Simulation summary

Calculations on PtIrSi2 (Pmn21) ((001)-plane biaxial strain: +2%) with DFT-r2SCAN yield an average DOS within approximately ±0.2 eV of the Fermi level of 0.127 states/eV per atom.

Calculations on TiPd4AlI2 (Imm2) ((001)-plane biaxial strain: -1.2%) with PBE+D3(BJ) yield an average DOS within approximately ±0.2 eV of the Fermi level of 0.760 states/eV per atom, an energy relative to the unstrained structure of 1.699 meV atom⁻¹ and an avg. in-plane stress (+ = tension) of -0.986 GPa.

Calculations on Zr3CN (R3c) ((0001)-plane biaxial strain: +3%) with DFT-r2SCAN yield an average DOS within approximately ±0.2 eV of the Fermi level of 0.755 states/eV per atom.

Calculations on Pb5Bi (R32) with DFT-PBE yield an average DOS within approximately ±0.2 eV of the Fermi level of 0.528 states/eV per atom.

With AM05, we obtain for VW3 (Cmmm) ((010)-plane biaxial strain: +0.8%) an average DOS within approximately ±0.2 eV of the Fermi level of 0.486 states/eV per atom, an average electron speed at the Fermi level of 5.977 10⁵ m/s, an energy relative to the unstrained structure of 2.723 meV atom⁻¹ and an avg. in-plane stress (+ = tension) of 3.561 GPa.

Calculations on Ga5Sb4As (R3m) with DFT-PBE (remark: doubtful) yield an average DOS within approximately ±0.2 eV of the Fermi level of 0.027 states/eV per atom.

With DFT (LDA), we obtain for MgMnO2 (P4/mmm) (on the lattice of MgFeO2) an average DOS within approximately ±0.2 eV of the Fermi level of 0.319 states/eV per atom, an average electron speed at the Fermi level of 3.475 10⁵ m/s, a degree of spin polarisation around EF of -15.87 % and a largest single-site spin moment (m_max) of 2.700 μ_B.

Calculations on TiMoCoAl5 (P4/mmm) with WC+SOC yield an average DOS within approximately ±0.2 eV of the Fermi level of 0.736 states/eV per atom.

Calculations on In3AlN2Sb2 (Cmm2) (at p = 3 GPa) with revTPSS yield an average DOS within approximately ±0.2 eV of the Fermi level of 0.255 states/eV per atom.

Calculations on TaWSe4 (Cmmm) with DFT-PBEsol yield an average DOS within approximately ±0.2 eV of the Fermi level of 0.661 states/eV per atom.

With DFT-PBE, we obtain for TiCrNbN3 (Imm2) (at p = 16 GPa) an average DOS within approximately ±0.2 eV of the Fermi level of 0.465 states/eV per atom, a degree of spin polarisation around EF of 10.40 % and a largest single-site spin moment (m_max) of 2.364 μ_B.

With DFT-PBE, we obtain for BiRuO3 (R3c) (+2% biaxial strain in the (11-20) plane, other dimensions held) an average DOS within approximately ±0.2 eV of the Fermi level of 0.689 states/eV per atom.

Calculations on Li2Ca2SbAs (Pmm2) with DFT-PBE yield an average DOS within approximately ±0.2 eV of the Fermi level of 0.188 states/eV per atom.

Calculations on TiTaAl4 (Amm2) with DFT-r2SCAN yield an average DOS within approximately ±0.2 eV of the Fermi level of 0.380 states/eV per atom.

With DFT (LDA), we obtain for SbNbP2Cl2 (P-6m2) an average DOS within approximately ±0.2 eV of the Fermi level of 0.515 states/eV per atom.

With DFT-PBE, we obtain for InAuO (Cmme) (-3% biaxial strain in the (100) plane, other dimensions held) an average DOS within approximately ±0.2 eV of the Fermi level of 0.104 states/eV per atom.